Simulation summary

Within HSE, interstitial O in bixbyite indium oxide (space group Ia-3, no. 206) (charge +1, spin 1/2, about C1 symmetry, nucleus: In with 5 O at 2.07 to 2.20 Å, 2.92 Å from the atom with the most spin) (remark: the isotropic part lacks core polarization) is found to have a principal ¹¹⁵In hyperfine coupling constant of smallest magnitude of -0.61 MHz, an indium-115 hyperfine tensor eigenvalue with the second-largest absolute value of -5.57 MHz and a ¹¹⁵In hyperfine A-tensor eigenvalue with the largest absolute value of -6.07 MHz.